Calculated properties

When Mn replacing Hf (MnHf) in monoclinic hafnium dioxide [P21/c] (net magnetization 3 μB (q = 0), 4 μB (q = -1)) is calculated with DD-r2SCAN (remark: the host also self-traps holes; such values missed their lab check), the vertical photoluminescence energy for hole capture at charge -1 is 0.99 eV and the E_abs for hole photoemission to the valence band from q = 0 (vertical) is 3.63 eV.